Simulation summary

* Cu₂PtAl₃ in #65: DFT-r2SCAN theoretical density 8.221 g cm⁻³, avg. NN distance r_NN 2.589 angstrom, cell length a 3.566 angstrom, b 11.92 angstrom, c-axis lattice parameter 3.831 angstrom, mean Cu-site bond distance (CN = 12) 2.675 angstrom
* TaNiGa in F-43m, +2% biaxial strain in the (001) plane, other dimensions held: DFT-PBEsol calculated smallest valence-to-conduction band gap at the same k-point 0.229 eV
* Fe₂Ga₂Si in #12: PBEsol+DMFT (remark: doubtful: the result may owe much to the strain of another method's geometry) largest long-lived d-shell local moment in the paramagnetic state 0.439 μ_B, largest instantaneous d-shell moment m_inst 1.740 μ_B, ratio of the quasiparticle effective mass to the band mass 1.519
* Zr₃C₂N in #139: optB86b-vdW mean atomic volume 12.6 Å³/atom